We ran DFT-PBEsol on Na₂BaNI in P4/mmm, tetragonal and found that its bulk modulus is 32 GPa.